Calculated properties

Calculations on a neutral Ag vacancy in CaYAgAl (F-43m) (32-atom cell) with LDA yield a DOS near E_F (about ±0.4 eV) of 0.666 states/eV per atom.

With HLE16, we obtain for substitutional vanadium on the magnesium site in cubic GeMg₂ (1-in-32 replacement) a net spin magnetization integrated over the cell of 2.999 μB and a max. atomic spin moment m_s of 3.202 μB.

Calculations on a neutral W-on-Ge antisite in W3MoGe2Si6 (C2/m) (36-atom cell, from the pure elements) with OFR2 (remark: doubtful: it includes the strain energy of another functional's geometry) yield an E_form of 2.7 eV.

Calculations on Nb substituting for W in a sheet of WO2F2 (25% Nb) with HSE yield an E_vac − E_VBM of 10.0 eV.

Calculations on the neutral palladium vacancy (next to 1 Au, 8 Pd and 3 Pt) in monoclinic Au₂Pd₆Pt (C2/m) (36 atoms/cell) with r2SCAN+rVV10 yield a DOS near E_F (about ±0.4 eV) of 1.311 states/eV per atom.

Calculations on orthorhombic AgGe₃Hg₂Yb₃ (Amm2) with GGA-PBEsol yield a compression modulus of 73 GPa.

Calculations on substitutional palladium on the lithium site (site 1 of 3) in β-Li₃O₄Ta (C2/c) (1-in-12 replacement) with r²SCAN yield a computed highest occupied to lowest unoccupied eigenvalue gap of 1.038 eV.

With HSE, we obtain for Sn substituting for Si in Cu2ZnSiSe2Te2 (Fmm2) (1 in 4) a computed max. energy gap near E_F of 0.797 eV and a computed highest occupied to lowest unoccupied eigenvalue gap of 0.797 eV.